DFT results

non-crystalline InGaZnO₄ formed by cooling at 270 kelvin per picosecond, Zn atom (bonded to 5 O; to 4 O without the defect; 3.52 Å from the defect) at an O vacancy (charge +2; the missing O was bonded to 1 In, 1 Ga and 1 Zn; nearest metals Zn at 1.7 Å, In at 2.1 Å, Ga at 2.9 Å, Zn at 3.2 Å and Zn at 3.5 Å)
functional: HSE06 on r²SCAN geometries
remark: such values missed their lab check; a learned potential made the glass; includes a lasting rearrangement of the glass
C_Q(⁶⁷Zn): 21.5 MHz